B2 HfCo was studied in revPBE, where its spin magnetic moment μS on the hafnium atom equals 0.07 μB and its spin magnetic moment μS on the cobalt atom equals 1.13 μB. Within AM05, C15 HfCo2 in Fd-3m is found to have a spin magnetic moment μS on the hafnium atom of 0.03 μB and a spin magnetic moment μS on the cobalt atom of 0.26 μB.